First-principles data

## amorphous Al₂O₃ with 7.2 F atoms/nm², surface F atom (bonded to Al; accepting an H bond from Cl; 0.4 Å above the adsorbate-free surface's top heavy atom) beside intact adsorbed HCl, surface concentration Γ = 0.90 nm⁻²
PBEsol ΔSCF on r2SCAN+rVV10 geometries results
remark: its lab check passed, but had no case like this; one small patch, and a learned potential made the glass; the surface is metastable, as it has a lower form; a bond of the surface opens
F 1s BE (vs. E_vac of the adsorbate-free surface, one-point calibration to experiment): 691.94 eV

## gas-phase dissociative ionization e⁻ + SeH(OEt) → Se(OEt) + H⁺ + 2 e⁻
PBE0-D3(BJ)//ωB97X-D3(BJ) results
remark: not checked against measurements
minimum energy thermochemically required for the reaction at 0 K: 16.51 eV

## initially bare rutile TiO2(110), after adsorbing 0.9 HBr per nm², 1.15 nm² cell
r2SCAN+rVV10 results
remark: sensitive to the slab's thickness
mean atoms-in-molecules (AIM) charge by Bader partitioning for added H with O coordination number 1: 0.61 e
average H–O bond length of added H bonded to 1 O: 0.973 angstrom

## Ag (Fm-3m), F trapped at a vacancy, vacancies in equilibrium, under 1 bar each of HF and H2, if no compound forms
r2SCAN+rVV10 on rescaled r2SCAN geometries results
remark: not checked against measurements; it has a very soft mode at the vacancy, so its vibrations are rough
base-10 logarithm of the solid solubility of fluorine at 100 °C in atoms per matrix atom: -15.6
base-10 logarithm of the solid solubility of fluorine at 400 °C in atoms per matrix atom: -9.4
base-10 logarithm of the solid solubility of fluorine at 800 °C in atoms per matrix atom: -6.5

## tetragonal MoSi₂ (molybdenum silicide) (I4/mmm, No. 139), freestanding 1.81-nm-thick (110)-oriented thin film, thickness: 8 atomic layers, top-side adsorbate: ordered H at 5.6 atoms/nm², temperature: 300 K, transport direction: [11̄0]
RPBE on rescaled r2SCAN geometries results
remark: not checked against measurements
width-normalised Sharvin conductance GSh/W: 5.59 G₀/nm
G_ballistic/A: 0.237 ×10¹⁵ S/m²
Sharvin conductance per unit area relative to the bulk value: 2.05
conductivity relative to bulk at the same constant relaxation time: 1.70
G_bal/G_bal,clean along the same crystal direction: 0.824

## Mo(C2H4)Cl3 adsorbed on Mo(110)
rev-vdW-DF2 results
minimum Mo(ads)-Mo(surf) bond distance: 2.51 angstrom
shortest interfacial C–Mo bond, adsorbate C to surface Mo: 2.29 angstrom
shortest interfacial H–Mo bond, adsorbate H to surface Mo: 2.10 angstrom
shortest interfacial Cl–Mo bond, adsorbate Cl to surface Mo: 2.53 angstrom
Mo–C bond distance in the adsorbate: 2.29 angstrom
Mo–H bond distance in the adsorbate: 2.16 angstrom

## amorphous In-Ga-Zn oxide (In:Ga:Zn = 2:1:1), O atom (bonded to 2 In and 2 Ga at 1.89 to 2.45 Å), defect-free, quenched sample 3
HSE06 on r2SCAN geometries results
remark: such values missed their lab check; a learned potential made the glass
nuclear quadrupole coupling constant C_Q of ¹⁷O: 3.27 MHz

## unmodified copper (100), ordered monolayer of the phosphonic acid C4H11O3P (R-PO(OH)2 → RPO3H* + ½ H2, R = butyl)
rev-vdW-DF2 results
remark: not checked against measurements; a small difference, which magnifies errors
ΔE_rxn per additional molecule for a coverage change from 3.94 to 4.51 nm⁻² (exothermic if negative): -2.6 eV

## α-cristobalite SiO₂ (101) with silanol number αOH = 4.9 nm⁻² (single silanols), adsorbed product of the step O-H* + MoOCl4 → O-MoOCl3* + HCl, surface concentration Γ = 0.61 nm⁻²
r2SCAN on r2SCAN+rVV10 geometries results
remark: the product may have lower forms
vacuum-level shift upon adsorption (vs. the adsorbate-free surface): -0.01 eV

## elementary step WO(C₂H₄)Cl₃* + * → WOCl₃* + C₂H₄* on W(110)
r2SCAN+rVV10//rev-vdW-DF2 results
remark: this method puts whole depositions too far uphill; a bond is so stretched that an adsorbate may be little more than its pieces
reaction energy with each species adsorbed separately: -0.93 eV

## amorphous oxide with a metal composition of In:Ga:Zn = 5:1:3, O atom (bonded to 1 Ga and 2 Zn; 3.32 Å from the defect) at interstitial H (charge -1; as a hydroxyl; nearest metals Zn at 2.3 Å, Zn at 2.6 Å, Zn at 2.6 Å, In at 2.7 Å and Ga at 3.0 Å)
HSE06 on r2SCAN geometries results
remark: such values missed their lab check; a learned potential made the glass; it may ionize in a larger cell; metals trap two of the electrons, and in HSE06 such forms are almost never as stable as charge +1
nuclear quadrupole coupling constant C_Q of ¹⁷O: -4.56 MHz

## orthorhombic Cu-Al compound Cu₃Al (Pmmn, No. 59), Cu interstitial, with b the longer of the a and b axes
RPBE + transition-state theory with r2SCAN vibrations results
remark: the same calculation in r2SCAN missed its lab check on diffusion in compounds; the barrier is too low for transition-state theory
log10(D_defect,b / cm² s⁻¹) at 300 °C: -2.2

## orthorhombic NbCoSi (niobium cobalt silicide) (Pnma, No. 62), after r2SCAN structural relaxation, unit cell with b < a < c
PBEsol + Boltzmann transport with a constant relaxation time results
remark: the same calculation in r2SCAN missed its lab check on Hall coefficients for a constant mean free path; the mean Hall coefficient's sign depends on the scattering that is assumed
ordinary RH (B ∥ a, B → 0, 295 K): -23.0 ×10⁻¹⁰ m³/C
normal Hall coefficient at 295 K (low field along b, negative for n-type conduction): 1.09 ×10⁻¹⁰ m³/C
ordinary weak-field Hall coefficient at 295 K with the field along the c axis (negative for electron-like carriers): -2.37 ×10⁻¹⁰ m³/C
directional mean of the ordinary Hall coefficient for ωcτ ≪ 1 at 295 K (RH < 0 for electrons): -8.09 ×10⁻¹⁰ m³/C

## organosilicate glass (SiCOH) with 25% of its bridges as Si-CH₂-Si (Si₃₂C₁₆O₄₈H₃₂ model), one CO2 molecule, at one cell's bottleneck, in a ring of 7 Si and 7 O atoms, centred 2.45 Å from the nearest atom of the undisturbed glass, closest contact O to H 2.58 Å, at the transition state
r2SCAN+rVV10 results
remark: the glass is a bond-switching model
net charge of the molecule from Bader analysis: -0.03 e
largest bond distance within the molecule: 1.171 angstrom
largest single-atom displacement of the glass network: 0.30 angstrom
E_strain (glass): 0.17 eV

## gas-phase electron-impact dissociative ionization e + C₂N₂ → CN⁺ + CN + 2e, parent molecule: cyanogen
r2SCAN-D4//ωB97X-D3(BJ) results
minimum energy thermochemically required for the reaction at 0 K: 19.86 eV

## TiO₂ in its rutile form, 50% of the full epitaxial strain for a WO₂ substrate applied to a (001) film, I4̄ symmetry, ideal rutile axes ordered a ≤ b
DFT-PBEsol results
remark: not checked against measurements
lattice parameter a: 4.742 angstrom
cell parameter along the b axis: 4.742 angstrom
c-axis length: 2.897 angstrom
cell volume per formula unit: 32.56 Å³